DFT results

At the r²SCAN level, an In atom (with a share of the trapped electrons; neighbours O at 2.14, 2.15 and 2.21 Å; nearest metal Zn at 2.75 Å; 3.14 Å from the defect) at interstitial H (charge -1; as a hydroxyl; nearest metals Zn at 2.5 Å, Zn at 2.7 Å, In at 2.8 Å, In at 2.8 Å and In at 3.0 Å) in amorphous indium-zinc oxide (1:1 In:Zn) (remark: not checked against measurements; a learned potential made the glass; it may ionize in a larger cell; metals trap two of the electrons, and in HSE06 such forms are almost never as stable as charge +1; without the cell's charged background, about 0.2 eV higher per unit of positive charge; with the core hole its sign may differ) shows an In 1s binding energy shift in the initial-state approximation, relative to the In mean in the pristine film of 0.54 eV and an initial-state indium 1s core-electron binding energy minus that of the same atom without the defect of 0.12 eV.

According to r²SCAN, an In atom (bonded to 6 O; 2.72 Å from the defect) at interstitial H (charge -1; as a hydroxyl; nearest metals Zn at 2.5 Å, Zn at 2.6 Å, In at 2.7 Å, In at 2.7 Å and In at 2.8 Å) in amorphous indium-zinc oxide (5:1 In:Zn) (remark: not checked against measurements; a learned potential made the glass; it may ionize in a larger cell; metals trap two of the electrons, and in HSE06 such forms are almost never as stable as charge +1; without the cell's charged background, about 0.2 eV higher per unit of positive charge; with the core hole its sign may differ) has an In 1s binding energy shift in the initial-state approximation, relative to the In mean in the pristine film of -0.63 eV and an initial-state indium 1s core-electron binding energy minus that of the same atom without the defect of 0.10 eV.

According to r²SCAN, an In atom (bonded to 5 O and 1 H; to 6 O without the defect; 2.22 Å from the defect) at an O vacancy holding two H (charge 0; as two H on metals; the missing O was bonded to 3 In and 1 Zn; nearest metals In at 2.0 Å, Zn at 2.1 Å, In at 2.2 Å, In at 2.3 Å and Zn at 3.6 Å) in non-crystalline In–Ga–Zn oxide with [In]:[Ga]:[Zn] = 2:1:2 (remark: not checked against measurements; a learned potential made the glass; with the core hole its sign may differ) has an In 1s binding energy shift in the initial-state approximation, relative to the In mean in the pristine film of -0.02 eV and an initial-state indium 1s core-electron binding energy minus that of the same atom without the defect of 0.29 eV.

At the r²SCAN level, an In atom (bonded to 6 O; to 5 O without the defect; 3.57 Å from the defect) at an O vacancy with one H 2.8 Å away (charge -1; as H on metal; the missing O was bonded to 2 In and 2 Ga; the metals nearest to the vacant site are In at 1.8 Å, Ga at 1.9 Å, In at 2.2 Å, Ga at 2.5 Å and Ga at 3.6 Å) in amorphous indium-gallium oxide (2:1 In:Ga) (remark: not checked against measurements; a learned potential made the glass; metals trap two of the electrons, and in HSE06 such forms are almost never as stable as charge +1; includes a lasting rearrangement of the glass; without the cell's charged background, about 0.2 eV higher per unit of positive charge; with the core hole its sign may differ) shows an In 1s binding energy shift in the initial-state approximation, relative to the In mean in the pristine film of -0.32 eV and an initial-state indium 1s core-electron binding energy minus that of the same atom without the defect of -0.08 eV.

According to r²SCAN, an In atom (bonded to 6 O; to 5 O without the defect; 3.81 Å from the defect) at an O vacancy with one H 3.6 Å away (charge -1; as H on metal; the missing O was bonded to 1 In, 2 Ga and 1 Zn; the metals nearest to the vacant site are Ga at 1.3 Å, In at 1.7 Å, Zn at 2.7 Å, Ga at 3.1 Å and Zn at 3.3 Å) in non-crystalline In–Ga–Zn oxide with [In]:[Ga]:[Zn] = 2:1:3 (remark: not checked against measurements; a learned potential made the glass; metals trap two of the electrons, and in HSE06 such forms are almost never as stable as charge +1; without the cell's charged background, about 0.2 eV higher per unit of positive charge; with the core hole its sign may differ) has an In 1s binding energy shift in the initial-state approximation, relative to the In mean in the pristine film of 0.09 eV and an initial-state indium 1s core-electron binding energy minus that of the same atom without the defect of -0.23 eV.

At the r²SCAN level, an In atom (bonded to 5 O and 1 H; to 5 O without the defect; 2.08 Å from the defect) at interstitial H (charge -1; as H on metal; nearest metals In at 1.8 Å, In at 2.1 Å, In at 2.8 Å, Ga at 3.1 Å and In at 3.2 Å) in amorphous In-Ga-Zn oxide (In:Ga:Zn = 2:1:1) (remark: not checked against measurements; a learned potential made the glass; usually not the lowest form at this charge; without the cell's charged background, about 0.2 eV higher per unit of positive charge; with the core hole its sign may differ) shows an In 1s binding energy shift in the initial-state approximation, relative to the In mean in the pristine film of 0.21 eV and an initial-state indium 1s core-electron binding energy minus that of the same atom without the defect of -0.23 eV.

According to r²SCAN, an In atom (bonded to 6 O; 3.85 Å from the defect) at an O vacancy (charge +2; the missing O was bonded to 3 Ga; nearest metals Ga at 2.1 Å, Ga at 2.3 Å, Ga at 2.7 Å, Ga at 2.7 Å and Ga at 3.8 Å) in amorphous indium-gallium oxide (1:5 In:Ga) (remark: not checked against measurements; a learned potential made the glass; without the cell's charged background, about 0.2 eV higher per unit of positive charge; with the core hole its sign may differ) has an In 1s binding energy shift in the initial-state approximation, relative to the In mean in the pristine film of 0.37 eV and an initial-state indium 1s core-electron binding energy minus that of the same atom without the defect of 0.56 eV.

At the r²SCAN level, an In atom (bonded to 5 O and 1 H; to 5 O without the defect; 1.99 Å from the defect) at an O vacancy holding one H (charge -1; as H on metal; the missing O was bonded to 3 In and 1 Zn; nearest metals In at 2.1 Å, In at 2.1 Å, Zn at 2.2 Å, In at 2.6 Å and Zn at 3.7 Å) in non-crystalline In–Ga–Zn oxide with [In]:[Ga]:[Zn] = 10:1:1 (remark: not checked against measurements; a learned potential made the glass; it may ionize in a larger cell; metals trap two of the electrons, and in HSE06 such forms are almost never as stable as charge +1; without the cell's charged background, about 0.2 eV higher per unit of positive charge; with the core hole its sign may differ) shows an In 1s binding energy shift in the initial-state approximation, relative to the In mean in the pristine film of -0.19 eV and an initial-state indium 1s core-electron binding energy minus that of the same atom without the defect of -0.37 eV.

According to r²SCAN, an In atom (bonded to 6 O; to 5 O without the defect; 2.77 Å from the defect) at interstitial H (charge -1; as a hydroxyl; nearest metals Zn at 2.5 Å, Zn at 2.6 Å, In at 2.7 Å, In at 2.8 Å and In at 2.9 Å) in amorphous In-Zn oxide (In:Zn = 2:1) (remark: not checked against measurements; a learned potential made the glass; metals trap two of the electrons, and in HSE06 such forms are almost never as stable as charge +1; includes a lasting rearrangement of the glass; without the cell's charged background, about 0.2 eV higher per unit of positive charge; with the core hole its sign may differ) has an In 1s binding energy shift in the initial-state approximation, relative to the In mean in the pristine film of -0.24 eV and an initial-state indium 1s core-electron binding energy minus that of the same atom without the defect of -0.26 eV.

According to r²SCAN, an In atom (bonded to 5 O; 3.51 Å from the defect) at interstitial H (charge -1; as H on metal; nearest metals In at 1.9 Å, In at 2.1 Å, In at 2.9 Å, In at 3.3 Å and In at 3.4 Å) in In2O3 (amorphous) (remark: not checked against measurements; a learned potential made the glass; usually not the lowest form at this charge; without the cell's charged background, about 0.2 eV higher per unit of positive charge; with the core hole its sign may differ) has an In 1s binding energy shift in the initial-state approximation, relative to the In mean in the pristine film of -0.08 eV and an initial-state indium 1s core-electron binding energy minus that of the same atom without the defect of 0.01 eV.

According to r²SCAN, an In atom (with a share of the trapped electrons; neighbours O at 2.09, 2.13 and 2.16 Å; nearest metal In at 2.85 Å; 2.69 Å from the defect) at interstitial H (charge -1; as a hydroxyl; nearest metals Ga at 2.4 Å, In at 2.7 Å, In at 2.7 Å, In at 2.9 Å and In at 3.1 Å) in non-crystalline In–Ga–Zn oxide with [In]:[Ga]:[Zn] = 4:1:1 (remark: not checked against measurements; a learned potential made the glass; metals trap two of the electrons, and in HSE06 such forms are almost never as stable as charge +1; includes a lasting rearrangement of the glass; without the cell's charged background, about 0.2 eV higher per unit of positive charge; with the core hole its sign may differ) has an In 1s binding energy shift in the initial-state approximation, relative to the In mean in the pristine film of 1.06 eV and an initial-state indium 1s core-electron binding energy minus that of the same atom without the defect of 0.86 eV.

At the r²SCAN level, an In atom (with a share of the trapped electrons; neighbours O at 2.07, 2.16, 2.24 and 2.38 Å; nearest metal In at 2.90 Å; 3.94 Å from the defect) at interstitial H (charge -1; as a hydroxyl; nearest metals Zn at 2.3 Å, Zn at 2.4 Å, Zn at 2.5 Å, In at 2.9 Å and Zn at 2.9 Å) in non-crystalline In–Ga–Zn oxide with [In]:[Ga]:[Zn] = 5:1:6 (remark: not checked against measurements; a learned potential made the glass; it may ionize in a larger cell; metals trap two of the electrons, and in HSE06 such forms are almost never as stable as charge +1; includes a lasting rearrangement of the glass; without the cell's charged background, about 0.2 eV higher per unit of positive charge; with the core hole its sign may differ) shows an In 1s binding energy shift in the initial-state approximation, relative to the In mean in the pristine film of -0.14 eV and an initial-state indium 1s core-electron binding energy minus that of the same atom without the defect of -0.04 eV.

According to r²SCAN, an In atom (bonded to 6 O; 3.72 Å from the defect) at an O vacancy holding two H (charge 0; as two H on metals; the missing O was bonded to 1 In, 1 Ga and 2 Zn; nearest metals In at 2.1 Å, Zn at 2.1 Å, Zn at 2.1 Å, Ga at 2.5 Å and Zn at 3.4 Å) in non-crystalline In–Ga–Zn oxide with [In]:[Ga]:[Zn] = 1:1:2 (remark: not checked against measurements; a learned potential made the glass; with the core hole its sign may differ) has an In 1s binding energy shift in the initial-state approximation, relative to the In mean in the pristine film of -0.14 eV and an initial-state indium 1s core-electron binding energy minus that of the same atom without the defect of 0.01 eV.

According to r²SCAN, an In atom (bonded to 5 O; 3.55 Å from the defect) at interstitial H (charge -1; as a hydroxyl; nearest metals In at 2.5 Å, In at 2.6 Å, In at 2.8 Å, In at 3.0 Å and In at 3.3 Å) in amorphous indium-gallium oxide (3:1 In:Ga) (remark: not checked against measurements; a learned potential made the glass; it may ionize in a larger cell; metals trap two of the electrons, and in HSE06 such forms are almost never as stable as charge +1; without the cell's charged background, about 0.2 eV higher per unit of positive charge; with the core hole its sign may differ) has an In 1s binding energy shift in the initial-state approximation, relative to the In mean in the pristine film of -0.31 eV and an initial-state indium 1s core-electron binding energy minus that of the same atom without the defect of 0.09 eV.

According to r²SCAN, an In atom (bonded to 5 O; 2.92 Å from the defect) at an O vacancy holding two H (charge 0; as two H on metals; the missing O was bonded to 3 In and 1 Ga; nearest metals In at 2.1 Å, Ga at 2.2 Å, In at 2.4 Å, In at 2.4 Å and Ga at 3.7 Å) in non-crystalline In–Ga–Zn oxide with [In]:[Ga]:[Zn] = 3:2:1 (remark: not checked against measurements; a learned potential made the glass; with the core hole its sign may differ) has an In 1s binding energy shift in the initial-state approximation, relative to the In mean in the pristine film of -0.25 eV and an initial-state indium 1s core-electron binding energy minus that of the same atom without the defect of -0.13 eV.

According to r²SCAN, an In atom (with a share of the trapped electrons; neighbours O at 2.08, 2.14, 2.19, 2.29 and 2.43 Å; nearest metal Ga at 2.85 Å; 2.31 Å from the defect) at an O vacancy (charge 0; the missing O was bonded to 3 In and 1 Ga; nearest metals In at 1.5 Å, Ga at 1.8 Å, In at 2.3 Å, In at 2.4 Å and Zn at 3.0 Å) in non-crystalline In–Ga–Zn oxide with [In]:[Ga]:[Zn] = 3:1:2 (remark: not checked against measurements; a learned potential made the glass; it may ionize in a larger cell; with the core hole its sign may differ) has an In 1s binding energy shift in the initial-state approximation, relative to the In mean in the pristine film of 0.24 eV and an initial-state indium 1s core-electron binding energy minus that of the same atom without the defect of 0.46 eV.